{"compound": "(1̄11)-oriented monoclinic HfO₂ after surface hydroxylation (2.3 × 10¹⁴ terminal and 2.3 × 10¹⁴ bridging OH groups/cm²)", "system": "C atom (bonded to 3 H and C; 1.9 Å above the adsorbate-free surface's top heavy atom; one of 7 alike) of intact adsorbed Hf(NEt2)4, coverage 0.57 per nm²", "method": "HSE06 ΔSCF on r²SCAN+rVV10 geometries", "remark": "its lab check passed, but had no case like this; at best metastable, as a reacted form is lower", "C 1s BE (vs. E_vac of the adsorbate-free surface, one-point calibration to experiment) [eV]": 289.22}
{"compound": "clean Al(111) surface", "system": "C atom (in CO; bonded to O, and to Al of the surface) of the adsorbed product of the step Ni(CO)4 → Ni(CO)3* + CO*, coverage 0.91 per nm²", "method": "RPBE ΔSCF on r²SCAN+rVV10 geometries", "remark": "its lab check passed, but had no case like this; the product may have lower forms", "C 1s core-level binding energy (CLBE, Fermi-level reference, aligned to one measured peak) [eV]": 285.55}
{"compound": "β-Si₃N₄(0001) surface with 6.0 NH₂ and 6.0 NH groups per nm²", "system": "C atom (in a molecule with no bond to the surface; bonded to 2 H and 2 C; one of 2 alike) of intact adsorbed Ru(EtCp)2, coverage 0.67 per nm²", "method": "r²SCAN ΔSCF on r²SCAN+rVV10 geometries", "remark": "its lab check passed, but had no case like this", "C 1s BE (vs. E_vac of the adsorbate-free surface, one-point calibration to experiment) [eV]": 289.40}
{"compound": "hydroxylated α-cristobalite SiO₂(101) (single silanols, 4.9 OH/nm²)", "system": "C atom (in C5H7CuO2; bonded to H and 2 C) of the adsorbed product of the step O-H* + Cu(acac)2 → O-Cu(acac)* + Hacac, coverage 0.61 per nm²", "method": "r²SCAN ΔSCF on r²SCAN+rVV10 geometries", "remark": "its lab check passed, but had no case like this; the product may have lower forms", "C 1s BE (vs. E_vac of the adsorbate-free surface, one-point calibration to experiment) [eV]": 290.22}
{"compound": "clean Mo(110) surface", "system": "C atom (in C2H6N; bonded to 3 H and N; one of 2 alike) of reacted W(NtBu)2(NMe2)2 (split into C10H24N3W (on Mo) and C2H6N (on Mo)), coverage 0.65 per nm²", "method": "r²SCAN ΔSCF on r²SCAN+rVV10 geometries", "remark": "its lab check passed, but had no case like this; other products may be lower", "C 1s core-level binding energy (CLBE, Fermi-level reference, aligned to one measured peak) [eV]": 285.49}
{"compound": "bare Ru(0001)", "system": "C atom (bonded to H, 2 C and Mo; C-C 1.39 to 1.42 Å, C-Mo 2.40 Å; one of 5 alike) of intact adsorbed Mo(C6H6)2, coverage 0.99 per nm²", "method": "r²SCAN ΔSCF on r²SCAN+rVV10 geometries", "remark": "its lab check passed, but had no case like this; partly dissociated, with a bond stretched by over 18%; at best metastable, as a reacted form is lower; a charge-transfer final state, so the main line may lie higher", "C 1s core-level binding energy (CLBE, Fermi-level reference, aligned to one measured peak) [eV]": 284.87}
{"compound": "bare TiN(100) surface", "system": "C atom (bonded to 3 H and N; one of 8 alike) of intact adsorbed Sn(NMe2)4, coverage 0.86 per nm²", "method": "RPBE ΔSCF on r²SCAN+rVV10 geometries", "remark": "its lab check passed, but had no case like this; at best metastable, as a reacted form is lower; the hole is probably overscreened in this small cell", "C 1s core-level binding energy (CLBE, Fermi-level reference, aligned to one measured peak) [eV]": 286.63}
{"compound": "pristine NiSi(010) in the Pnma setting with b as the smallest lattice parameter", "system": "C atom (bonded to H, O and 2 C) of intact adsorbed AlMe2(OiPr), coverage 0.44 per nm²", "method": "r²SCAN ΔSCF on r²SCAN+rVV10 geometries", "remark": "its lab check passed, but had no case like this; the thin slab distorts; the surface is metastable, as it has a lower form; at best metastable, as a reacted form is lower", "C 1s core-level binding energy (CLBE, Fermi-level reference, aligned to one measured peak) [eV]": 286.71}
{"compound": "clean Ge(100)-p(2×2) surface with asymmetric dimers", "system": "C atom (bonded to O and Co; one of 2 alike) of intact adsorbed CoCp(CO)2, coverage 0.78 per nm²", "method": "HSE06 ΔSCF on r²SCAN+rVV10 geometries", "remark": "its lab check passed, but had no case like this; less sure, as electrons probably drifted into a level that the hole pulls down", "C 1s BE (vs. E_vac of the adsorbate-free surface, one-point calibration to experiment) [eV]": 292.92}
{"compound": "bare cubic TaN(100), distorted", "system": "C atom (bonded to F and 2 C) of intact adsorbed hexafluorobutadiene, coverage 0.65 per nm²", "method": "PBEsol ΔSCF on r²SCAN+rVV10 geometries", "remark": "its lab check passed, but had no case like this; the thin slab distorts; the surface is metastable, as it has a lower form; the slab is probably too thin, so it may be 0.4 eV off; at best metastable, as a reacted form is lower", "C 1s core-level binding energy (CLBE, Fermi-level reference, aligned to one measured peak) [eV]": 286.87}
{"compound": "bare Ir(111)", "system": "C atom (bonded to H, 2 C and Ru; C-C 1.50 Å, C-Ru 2.16 Å) of intact adsorbed RuCp2, coverage 0.98 per nm²", "method": "RPBE ΔSCF on r²SCAN+rVV10 geometries", "remark": "its lab check passed, but had no case like this; partly dissociated, with a bond stretched by over 18%; at best metastable, as a reacted form is lower", "C 1s core-level binding energy (CLBE, Fermi-level reference, aligned to one measured peak) [eV]": 283.58}
{"compound": "bare MgO(100)", "system": "C atom (in a molecule with no bond to the surface; bonded to H, 2 C and Hf; one of 5 alike) of intact adsorbed HfCp(NMe2)3, coverage 0.71 per nm²", "method": "HSE06 ΔSCF on r²SCAN+rVV10 geometries", "remark": "its lab check passed, but had no case like this", "C 1s BE (vs. E_vac of the adsorbate-free surface, one-point calibration to experiment) [eV]": 290.06}
{"compound": "hydroxylated α-Al₂O₃(0001) (15.3 bridging OH/nm²)", "system": "C atom (in a molecule with no bond to the surface; bonded to 2 H, N and C; one of 4 alike) of intact adsorbed Hf(NEtMe)4, coverage 0.73 per nm²", "method": "HSE06 ΔSCF on r²SCAN+rVV10 geometries", "remark": "its lab check passed, but had no case like this", "C 1s BE (vs. E_vac of the adsorbate-free surface, one-point calibration to experiment) [eV]": 290.12}
{"compound": "Si(100)-(2×1) with the dangling bond of every dimer atom saturated by one F", "system": "C atom (bonded to 3 H and N; C-N 1.45 Å; one of 4 alike) of intact adsorbed ZrCp(NMe2)3, coverage 0.85 per nm²", "method": "HSE06 ΔSCF on r²SCAN+rVV10 geometries", "remark": "its lab check passed, but had no case like this; at best metastable, as a reacted form is lower", "C 1s BE (vs. E_vac of the adsorbate-free surface, one-point calibration to experiment) [eV]": 291.46}
{"compound": "bare W(110)", "system": "C atom (in CH3; bonded to 3 H, and to 3 W of the surface) of the adsorbed product of the step GaMe3 → GaMe2* + Me*, coverage 0.88 per nm²", "method": "r²SCAN ΔSCF on r²SCAN+rVV10 geometries", "remark": "its lab check passed, but had no case like this; the product may have lower forms", "C 1s core-level binding energy (CLBE, Fermi-level reference, aligned to one measured peak) [eV]": 284.44}
{"compound": "clean Ta(110) surface", "system": "C atom (in C2H6N; bonded to 3 H and N; one of 2 alike) of the adsorbed product of the step Hf(NMe2)4 → Hf(NMe2)3* + NMe2*, coverage 0.81 per nm²", "method": "r²SCAN ΔSCF on r²SCAN+rVV10 geometries", "remark": "its lab check passed, but had no case like this; the product may have lower forms", "C 1s core-level binding energy (CLBE, Fermi-level reference, aligned to one measured peak) [eV]": 285.48}